Calculated properties

A germanium divacancy (Va_Ge–Va_Ge) in zinc-blende Si0.5Ge0.5 (atomically ordered alloy, net magnetization 1 μB/cell (q = -1), 0 μB/cell (q = -2)) was studied in DD-r²SCAN (remark: the same atoms are lower as another defect; such values missed their lab check), where its vertical photoluminescence energy for electron capture at charge -1 equals 0.22 eV, its vertical photoionization energy for electron emission from charge state -2 equals 0.57 eV, its vertical emission energy for recombination of a valence band hole with the defect in charge state -2 equals 0.53 eV and its E_opt (vertical), hole photoionization to the valence band from charge -1 equals 0.88 eV.

B2H6 adsorbed on hydroxylated β-Ga2O3(010) with 5.8 terminal OH and 5.8 bridging OH per nm² (adsorbed as the whole molecule, 0.73 per square nanometre) was studied in HSE06-D3//r²SCAN+rVV10 (remark: not checked against measurements), where its adsorbate binding energy Eb (more negative = stronger binding) equals -0.40 eV.

Within ωB97X-V, an intermediate of the gas-phase insertion Ru(CH3)Cp(CO)2 + SiF2 → Ru(SiF2CH3)Cp(CO)2 (singlet, with both the old and the new bonds) is found to have a r_Ru–C (bond cleaved in the reaction) of 2.56 angstrom, a Mayer bond index of the Ru-C bond that the reaction cleaves of 0.23, a Ru–Si distance (bond formed in the reaction) of 2.28 angstrom, a Mayer bond index of the Ru-Si bond that the reaction creates of 1.01, a Si–C distance (bond formed in the reaction) of 1.91 angstrom and a Mayer bond index of the Si-C bond that the reaction creates of 0.94.

Within RPBE on rescaled r²SCAN geometries, a pair of substitutional ruthenium (replacing molybdenum) and interstitial nitrogen atoms in Mo (molybdenum) (Im-3m, cubic) (supercell size: 108 sites) (remark: not checked against measurements; the interaction reaches far, so further shells and periodic images may matter; only an order of magnitude, with no vibrational entropy) is found to have a base-10 logarithm of the mass-action constant for pair formation at 100 °C (dilute solution, concentrations per host atom) of 3.2 and a base-10 logarithm of the mass-action constant for pair formation at 400 °C (dilute solution, concentrations per host atom) of 2.1.

Within harmonic transition-state theory on rev-vdW-DF2, CCH2CHCCCHCHC(ads) → CCHCHCCCHCHC(ads) + H(ads) on the Ir(100) surface (remark: this method missed its lab check on barriers) is found to have a lg(k_fwd/s⁻¹) at 200 °C of 6.2, a lg(k_fwd/s⁻¹) at 300 °C of 7.4, a lg(k_fwd/s⁻¹) at 400 °C of 8.3 and a 300 °C reverse rate constant per site at unit coverages, log10(k/s⁻¹) of 4.4.

the Mo(110)/wz-Al0.67Sc0.33N(0001)/Mo(110) heterostructure under short-circuit conditions (8 cation planes thick, ordered alloy with zigzag chains of the rarer cation, bcc Mo strained to fit the film, abrupt single-domain model, with 1/3 H added for each outermost cation at its top interface, polarized toward the top interface, at the interface that the polarization points away from) was studied in r²SCAN+rVV10 (remark: not checked against measurements), where its interplanar distance from the film's interfacial cation layer to the nearest electrode plane equals 2.55 angstrom, its buckling of the interfacial electrode plane equals 0.28 angstrom, its areal charge density σ of the nearer electrode half from Bader analysis equals 3.34 e/nm², its mean Bader charge q_Bader of the film's outermost N equals -2.01 e and its maximum protrusion of film nitrogen beyond the film's outermost cations equals 0.87 angstrom.

Within r²SCAN, interstitial Ar at the Frank partial of interstitial type in Si (Fd-3m) (Burgers vector 1/3⟨111⟩, line along ⟨110⟩, fault plane (111), core structure: 5/7 ring, with every atom fourfold, one defect per 15.4 Å of line) (remark: this method missed its lab check) is found to have a segregation energy to the dislocation with EF at VBM + 0.16 eV, sign chosen so that positive means attraction of 3.16 eV and a segregation energy to the dislocation with EF at VBM + 0.42 eV, sign chosen so that positive means attraction of 3.21 eV.

WCl6* on CH3-precovered Si-terminated t-WSi2(112) (4.8 CH3 per nm²) (surface cell area 1.24 nm²) was studied in RPBE//rev-vdW-DF2 (remark: the same calculation in rev-vdW-DF2 missed its lab check on clean surfaces; includes a transfer of charge that depends on the cell, and is probably overstated), where its adsorption energy ΔE_ads (exothermic negative) equals 0.12 eV.

Within rev-vdW-DF2//r²SCAN+rVV10, β-Si3N4(0001) with surface densities of 6.0 nm⁻² OH and 6.0 nm⁻² NH, following replacement of 0.7 nm⁻² OH with Br (1.50 nm² surface cell) (remark: the starting surface has a lower form) is found to have a shift of the vacuum level from the unmodified surface, relative to the potential deep in the slab of -0.06 eV.

Within HSE06-D3(BJ)//r²SCAN+rVV10, the etch step SF6(g) → F (on 1 Ti) + SF5 (on 1 O) (SF6 breaking its S-F bond) on clean rutile TiO2(110) surface (1.15 nm² surface cell) (remark: not checked against measurements; sensitive to the slab's thickness) is found to have a ΔE_ads before reaction (negative if bound) of -0.43 eV and a reaction energy referenced to the separated reactants of -1.62 eV.

Within r²SCAN on HSE06 geometries, the La–Ga complex (La_Zr–Ga_Hf) in ordered Hf0.5Zr0.5O2 (Pc, monoclinic) (polar orthorhombic phase, Hf and Zr in alternate (001) planes, charge -1, spin 1/2, about C1 symmetry, nucleus: La with 8 O at 2.32 to 2.78 Å, part of the defect, 4.43 Å from the atom with the most spin) (remark: this charge is never the stable one) is found to have an integrated spin magnetization in the atom's Voronoi volume of 0.017 electrons.

Within G0W0@ωB97X-D3(BJ)//ωB97X-D3(BJ), gaseous TiF4(PH3) (name: tetrafluoro(phosphine)titanium) (remark: not checked against measurements) is found to have an IE of occupied level 1, numbered from the top with degenerate levels merged of 11.6 eV, an IE of occupied level 2, numbered from the top with degenerate levels merged of 14.5 eV, an IE of occupied level 3, numbered from the top with degenerate levels merged of 14.8 eV, an IE of occupied level 4, numbered from the top with degenerate levels merged of 15.0 eV, an IE of occupied level 5, numbered from the top with degenerate levels merged of 15.3 eV and an IE of occupied level 6, numbered from the top with degenerate levels merged of 15.9 eV.

Within optB88-vdW//rev-vdW-DF2, the reaction AlF2I* → AlF2* + I* on Al-terminated Ni2Al3(10-11) (remark: this method puts whole depositions too far uphill) is found to have a ΔrE for separately adsorbed species of 0.06 eV.

The band of the O-H stretch of weakly hydrogen-bonded OH bonded to Si (the lower in wavenumber of 2 such; 3 modes per cell) at the reacting site before the step O-H* + Si(nPr)(OMe)3 → O-Si(OMe)3* + C3H8 on α-cristobalite SiO2(101) with 4.9 single silanols per nm² (1.6 nm² cell) was studied in r²SCAN+rVV10, where its average interatomic distance in the bonds that stretch equals 0.968 angstrom, its Cartesian spring constant between the bonded atoms along the internuclear axis equals 47.1 eV/Å² and its hydrogen-bonded H···O separation equals 2.30 angstrom.

the gas-phase formation of GaF3 and C2H6 from Ga(C2H5)F2 and HF by protonolysis was studied in PW6B95-D3(BJ)//ωB97X-D3(BJ), where its enthalpy change from reactants to products at 298 K equals -60.6 kJ/mol.

Within r²SCAN+rVV10//rev-vdW-DF2, the reaction HCl* → Cl* + H* on Si-terminated NbSi2(10-12) precovered with 3.9 SiCl per nm² (surface cell area 1.53 nm²) (remark: the same calculation in rev-vdW-DF2 missed its lab check on clean surfaces' barriers; the clean surface's value is doubtful) is found to have a change in apparent activation energy relative to the clean surface, both measured from the gas phase of 0.17 eV.

Be-substituted SiGe (F-43m, Ge-site dopant fraction 6.25%, dopant concentration 1.5×10²¹ cm⁻³) (neutral dopants arranged periodically in an ordered alloy, fixed undoped r2SCAN cell, without spin-orbit interaction) was studied in HSE06 on r²SCAN geometries (remark: this method missed its lab check), where its calculated ΔEg (undoped host, same hole density, jellium background) equals 0.004 eV, its optical effective mass of the undoped host with the same number of holes in a jellium background equals 0.387 m₀ and its unscreened ħω_p (undoped host, same hole concentration in jellium) equals 3.23 eV.

Within HSE06, V_O in a-In-Ta-O (In:Ta = 5:1) (per-site values, averaged) (remark: a learned potential made the glass; not checked against measurements; the RPA puts such levels lower in energy; single trapped electrons weren't searched, and may be lower in hybrids; at some sites another trap is over 1 eV lower) is found to have a depth of the +2/0 charge-transition level below the conduction-band minimum, same site for both charge states of 0.02 eV.

Within HSE06 ΔSCF on r²SCAN+rVV10 geometries, an F atom (in ClF2; bonded to Cl, and to In of the surface) of reacted ClF3 (split into ClF2 (on In and O) and F (on Zn)) on pristine surface of amorphous InGaZnO4 (0.86 nm⁻² coverage) (remark: not checked against measurements; one small patch, and a learned potential made the glass; other products may be lower; less sure, as electrons probably drifted into a level that the hole pulls down) is found to have a F 1s binding energy shift with respect to the mean F bonded to Cl in the free ClF3 molecule (3 atoms) of -2.20 eV.

the reaction SiCl2N(CH3)2* → N(CH3)2* + SiCl2* on Si-terminated Mo5Si3(110) was studied in harmonic transition-state theory on optB88-vdW//rev-vdW-DF2 (remark: the same calculation in rev-vdW-DF2 missed its lab check on barriers), where its lg(k_fwd/s⁻¹) at 200 °C equals 7.6, its lg(k_fwd/s⁻¹) at 300 °C equals 8.7, its lg(k_fwd/s⁻¹) at 400 °C equals 9.5 and its 300 °C reverse rate constant per site at unit coverages, log10(k/s⁻¹) equals 3.2.

An O atom (bonded to 1 In, 1 Ga and 2 Zn; 3.87 Å from the defect) at an O vacancy holding one H (charge -1; as H on metal; the missing O was bonded to 1 In, 1 Ga and 1 Zn; nearest metals Ga at 1.8 Å, Zn at 1.9 Å, Zn at 2.5 Å, In at 2.7 Å and Ga at 3.6 Å) in amorphous 2:1:2 indium-gallium-zinc oxide was studied in HSE06 on r²SCAN geometries (remark: such values missed their lab check; a learned potential made the glass; it may ionize in a larger cell; metals trap two of the electrons, and in HSE06 such forms are almost never as stable as charge +1), where its C_Q(¹⁷O) equals 1.68 MHz.

An O atom (neighbours Ga at 1.86 Å (which has 4 O), Ga at 1.87 Å (5 O), Ga at 1.91 Å (4 O); 3.06 Å from the defect) at an O vacancy (charge +2; the missing O was bonded to 2 Ga; nearest metals Ga at 1.9 Å, Ga at 2.7 Å, Ga at 2.8 Å, In at 2.8 Å and Ga at 3.1 Å) in indium gallium oxide (amorphous, 1 In per 2 Ga) was studied in LAK on r²SCAN geometries (remark: such values missed their lab check; a learned potential made the glass), where its C_Q(¹⁷O) equals 4.29 MHz and its quadrupole asymmetry parameter η equals 0.34.

one strontium atom on an unsupported 1H-phase MoSe2 monolayer with one selenium vacancy on the upper side was studied in r²SCAN+rVV10 (remark: this method missed its lab check), where its adsorption energy at the most stable site, relative to the isolated atom (positive = bound) equals 4.17 eV, its energy of the transition state for crossing the sheet, with the free atom as zero equals 2.57 eV, its energy relative to bulk Sr at its deepest site equals -2.19 eV, its ETS for penetration vs. bulk Sr equals 4.55 eV, its energy of the most strongly bound site measured from the adatom state on the pristine sheet equals -2.71 eV and its relative energy of the pass-through transition state (zero: adatom on pristine sheet) equals 4.03 eV.

Within HSE06 on r²SCAN geometries, an In atom (bonded to 5 O and 1 H; to 5 O without the defect; 2.20 Å from the defect) at interstitial H (charge -1; as H on metal; nearest metals In at 1.9 Å, In at 2.2 Å, Ga at 2.8 Å, Zn at 2.9 Å and In at 2.9 Å) in amorphous In-Ga-Zn oxide (In:Ga:Zn = 3:1:1) (remark: such values missed their lab check, which had only other elements; a learned potential made the glass; usually not the lowest form at this charge) is found to have a C_Q(¹¹⁵In) of -269 MHz.

A surface N atom (bonded to 3 Ga, and to Ge of the adsorbate; level with the adsorbate-free surface's top heavy atom) beside reacted GeH4 (split into GeH3 (on N) and H (on Ga)) on bare GaN (10-10) substrate (1.01 nm⁻² coverage) was studied in r²SCAN ΔSCF on r²SCAN+rVV10 geometries (remark: its lab check passed, but had no case like this; other products may be lower), where its N 1s BE (vs. E_vac of the adsorbate-free surface, one-point calibration to experiment) equals 402.37 eV, its N 1s binding energy shift relative to the substrate peak equals 0.58 eV, its initial-state contribution to the N 1s core-level shift relative to the substrate peak equals 0.32 eV and its core-hole screening contribution to the N 1s BE shift relative to the substrate signal equals 0.26 eV.

Within RPBE on rescaled rev-vdW-DF2 geometries, a single Mo-for-Ti substitution 0.8 Å under the mixed Si–Ti termination of TiSi(210) (axes labelled so that b < c < a) (remark: the same calculation in rev-vdW-DF2 missed its lab check on pure metals) is found to have an E_sub (Mo replacing Ti, solid Mo and Ti as references) of 0.68 eV and an E_seg (vs. equivalent site 5.1 Å deep, negative when this site is preferred) of -0.19 eV.

wurtzite GaN with 8.33% of the anions replaced by P (Ga48P4N44 periodic cell, no epitaxial constraint, relaxed lattice) was studied in LDA (remark: not checked against measurements), where its k_t² equals 1.4 %.

The H–Zn complex (H_i–Zn_Al) in α-aluminum(III) oxide (charge +2, spin 1, about C1 symmetry, nucleus: Al with 6 O at 1.82 to 2.00 Å, 3.25 Å from the atom with the most spin) was studied in DD-PBE0 on HSE06 geometries (remark: the isotropic part lacks core polarization), where its isotropic component of the aluminum-27 hyperfine interaction equals -13.2 MHz and its b(²⁷Al) = (A∥ − A_iso)/2 equals 0.63 MHz.

Ca on La's site next to N on O's site in rhombohedral LaAlO3 (R-3c) (in its lowest form at each charge) was studied in HSE06 (remark: rough, as the host's stress is far from linear; it may have changed its form; not checked against measurements), where its strain-induced shift in formation energy for the lowest-energy defect orientation, uniaxial stress along [100], +1% strain, q = +2, EF = E_VBM equals -41 meV.

I randomly substituted for Al in Al (aluminium) (Fm-3m, cubic) (5.8 defects per 100 lattice sites) was studied in PBEsol (remark: the lattice partly rebuilt itself on relaxing; a cell changed shape, which a film might not allow), where its typical I–I nearest-neighbor distance equals 3.61 angstrom, its typical nearest-neighbor distance from I to Al equals 2.84 angstrom and its typical Al–Al nearest-neighbor distance equals 2.75 angstrom.

the gas-phase reaction Al(CH3CH(CH3)O)(CH3)2 + Si(OH)3(Si(OH)3) → Al(CH3CH(CH3)O)(Si(OH)3)(CH3) + Si(OH)3(CH3) (second reactant: a molecular model of an oxygen vacancy, which is an Si-Si bond; surface modeled: silica) was studied in ωB97X-D3(BJ) (remark: another of the model's groups binds in the highest saddle, which may lie too low), where its S(TS) − ΣS(isolated starting reactants) at 298 K and 1 bar for step 2 of 2 on the singlet path equals -235.3 J/(mol K) and its zero-point energy contribution to the transition-state enthalpy relative to the separated reactants (singlet pathway, step 2 of 2) equals 10.1 kJ/mol.

Within B3LYP-D4/C-PCM, the intermediate species in Mo–O bond rupture via F⁻ attack on MoO2(OH)-OMoO2OH (a molecular model of MoO3) in aqueous medium (4 further explicit waters, etchant at 1 mol/L, a path on which the metal first binds the new group; at this point: with the bond whole and a new group other than water on the metal) is found to have a Mo(central)–O(leaving) bond length of 1.898 angstrom, an interatomic distance between Mo and F in the new bond of 1.933 angstrom and an angle between the newly formed bond and the leaving-group bond of 152 degrees.